First-principles data

| Compound | Theory | Remark | Result |
|---|---|---|---|
| Fm-3m lithium antimonide (111)/F-43m gallium arsenide (111)B interface, coincidence cell 2 | r2SCAN+rVV10 with HSE06 band edges | - | ΔEv (Li₃Sb relative to GaAs) 0.460 eV; ΔEc (Li₃Sb relative to GaAs) 0.183 eV |
| CoAl(110) on Al2O3(100) (β-gallia structure) | r2SCAN+rVV10 | this method failed a lab check: a work of adhesion's change between two substrates | work of separation 0.470 J m-2; adhesion energy Wad (capped at twice the metal's surface energy) 0.472 J m-2; Young–Dupré contact angle 145 degrees |
| P-3m1 lanthanum oxysulfide (0001) covered by Cmcm Pd₃S (001) | r2SCAN+rVV10 | this method failed a lab check: work of separation | work of separation 1.30 J m-2 |
| P3₁21 gallium phosphate (0001) covered by Pm-3m praseodymium hexaboride (111) | r2SCAN+rVV10 with HSE06 band edges | this method failed a lab check: a barrier's change between two metals on one substrate; 4f levels left out | Schottky barrier Φn 2.62 eV; Schottky barrier Φp 4.09 eV |
| R-3 YI3(0001) on I-42m Cu2WS4(001) | r2SCAN+rVV10 | - | work of separation 0.216 J m-2; minimum atom–atom distance between film and substrate 3.74 Å; interfacial dipole energy -0.0818 eV |
| Fd-3m calcium pyroniobate (110) covered by Fm-3m silver (111) | r2SCAN+rVV10 | - | minimum atom–atom distance between film and substrate 2.36 Å; interfacial dipole energy 0.471 eV |
| Fm-3m gold (100) covered by Fm-3m thorium monophosphide (100) | r2SCAN+rVV10 | - | work of separation 2.08 J m-2; minimum atom–atom distance between film and substrate 3.24 Å; contact potential Vc -2.26 eV |
| Fm-3m NiSi2(110) on P63/mmc MoTe2(0001) | r2SCAN+rVV10 with HSE06 band edges | this method failed a lab check: a barrier's change between two metals on one substrate | Schottky barrier Φn 0.560 eV; Schottky barrier Φp 0.648 eV |
| film of gold (111) on yttrium disilicate (111) | r2SCAN+rVV10 with HSE06 band edges | - | Schottky barrier Φn 3.36 eV |
| Cmcm Fe₃Al₂Si₄ (021) covered by I4/mmm indium (001) | r2SCAN+rVV10 | - | work of separation 1.76 J m-2; minimum atom–atom distance between film and substrate 2.64 Å; contact potential Vc -0.385 eV |
| P4mm barium titanate (100) covered by Pm-3m ruthenium aluminide (110) | r2SCAN+rVV10 | this method failed a lab check: work of separation | work of separation 1.94 J m-2 |
| Cmc2₁ aluminum tetraoxycarbide (010) covered by P6₃/mmc rhenium (10-10) | r2SCAN+rVV10 | - | minimum atom–atom distance between film and substrate 2.10 Å; interfacial dipole energy 0.108 eV |